DFT results

Formula  Case  Method  Remark  Result
a-In–Ga–Zn–O with cation ratio In:Ga:Zn = 5:1:6  In atom (bonded to 5 O at 2.06 to 2.22 Å), pristine, quenched model 1  LAK on r2SCAN geometries  such values missed their lab check, which had only other elements; a learned potential made the glass  ¹¹⁵In quadrupolar coupling constant C_Q -236 MHz
a-Si₃N₄ with 4.3 NH₂/nm² and 4.3 NH/nm²  reaction N-H* + Ru(EtCp)2 → N-Ru(EtCp)* + EtCpH (Ru(EtCp)2 = bis(ethylcyclopentadienyl)ruthenium) at a full inhibitor layer of 2,2,6,6-tetramethyl-3,5-heptanedione (enol) (bound by Hthd + NH2* → C11H19O2* + NH3; 1.7 per nm²), A = 1.16 nm², P = 10 Pa  transition-state theory on HSE06-D3(BJ)//r2SCAN+rVV10  not checked against measurements; from a constrained structure, not a true saddle; its edge-sharing tetrahedra may be unusually reactive; one patch of a glass that a learned potential made; the final products' energy is unknown; the slab has a lower form; with estimated vibrations  log10 of net reaction events per site per second at 150 °C, disregarding competing reactions -94.9; log10 of net reaction events per site per second at 250 °C, disregarding competing reactions -77.1; log10 of net reaction events per site per second at 350 °C, disregarding competing reactions -64.9
isolated neutral C–F atom pair  lowest electronic state found, unrestricted calculation  scalar-relativistic ωB97M-V  unlike r2SCAN's  number of spin-up minus spin-down electrons with the atoms 0.05 Å apart 1; number of spin-up minus spin-down electrons with the atoms 0.15 Å apart 1
gaseous GeF3Br  name: bromotrifluorogermane  ωB97M-V//ωB97X-D3(BJ)  -  proportion of Ge 4s character in the extra electron's orbital in the optimised anion structure 34 %; proportion of Br 4p character in the extra electron's orbital in the optimised anion structure 31 %; proportion of F 2p character in the extra electron's orbital in the optimised anion structure 17 %; proportion of Ge 4p character in the extra electron's orbital in the optimised anion structure 12 %; root-mean-square (RMS) radius of the orbital occupied by the extra electron in the geometry-optimized anion 2.0 Å
cleavage of adsorbed OH into coadsorbed H and O on an Ru(0001) surface with a preexisting O coverage of 11.8 nm⁻²  simulation cell of 1.02 nm² in the surface plane  rev-vdW-DF2  the layer rearranges into a higher form than its reference, and a lower one may exist  d(O–H) at the transition state for the bond being cleaved 1.43 Å; abs(ν_imag) at the TS, rigid slab 1232 1/cm; net Bader charge of the adsorbate at the transition state -0.57 e; change in forward activation energy on including zero-point energy -0.18 eV
fourth transition state in the aqueous cleavage of the Si-N bond of Si(NH2)2F-NHSiH3 (a cluster model of silicon nitride) by HF with H3O⁺  3 further explicit waters, etchant at 1 mol/L, its parts already together, associative path; at this point: 2 H transfers  ωB97M-V/SMD//B3LYP-D4  -  Wiberg bond index (WBI) for the Si-N bond to the departing group 0.59; intrinsic atomic orbital partial charge on the central silicon atom 1.84 e; IAO atomic charge on the departing N atom -1.13 e
gas-phase dissociative ionization e⁻ + GeCl2(OEt) → GeCl(OEt) + Cl⁺ + 2 e⁻  -  B2GP-PLYP-D3(BJ)//ωB97X-D3(BJ)  not checked against measurements  E_th (thermochemical, 0 K) 14.69 eV
gaseous NiCp2  name: bis(cyclopentadienyl)nickel  PBE0-D3(BJ)//ωB97X-D3(BJ)  a structure keeps a stray imaginary mode  ionization energy (adiabatic) 6.47 eV